crystal	system	theory	remark	base-10 logarithm of the desorption rate constant in s⁻¹ at 200 °C	base-10 logarithm of the desorption rate constant in s⁻¹ at 300 °C	base-10 logarithm of the desorption rate constant in s⁻¹ at 400 °C
Cu(dmap)2 adsorbed on Al/Cu-terminated η2-CuAl(001) (axes b < c < a)	dmap: 1-dimethylamino-2-propoxide	detailed balance with unit sticking on RPBE//rev-vdW-DF2	the same calculation in rev-vdW-DF2 missed its lab check on binding energies	-8.4	-3.5	-0.1
surface-bound Al(CH3)F2 on aluminum-terminated NiAl(100)	-	detailed balance with unit sticking on rev-vdW-DF2	this method missed its lab check on binding energies	-9.0	-4.5	-1.3
AlH2(EtCp) adsorbed on Al/Ru-terminated RuAl(110)	-	detailed balance with unit sticking on r2SCAN+rVV10//rev-vdW-DF2	the same calculation in rev-vdW-DF2 missed its lab check on binding energies; an adsorbate's ring lies on the surface, and has nearly left its metal; the slab's lower magnetic state isn't used	-33.0	-23.8	-17.4
AlH2(iPr-amd) adsorbed on Al-terminated Ni2Al3(10-11)	iPr-amd: N,N'-diisopropylacetamidinate	detailed balance with unit sticking on rev-vdW-DF2	this method missed its lab check on binding energies	-1.4	2.5	5.2
HF* on Ir(100)	-	detailed balance with unit sticking on rev-vdW-DF2	this method missed its lab check on binding energies	11.1	11.3	11.4
Al(C2H5)2I on the θ-CuAl2(101) surface terminated by Al and Cu	-	detailed balance with unit sticking on RPBE//rev-vdW-DF2	the same calculation in rev-vdW-DF2 missed its lab check on binding energies; a bond is so stretched that an adsorbate may be little more than its pieces	11.5	12.3	12.9